Computed values

La3ScP4 (Pm-3m, cubic) | PET-OMAD-S (machine-learned potential) (remark: doubtful: the cell and its end members may not have kept one structure) | formation energy referenced to the Fm-3m phases of LaP and ScP: 103.8 meV/atom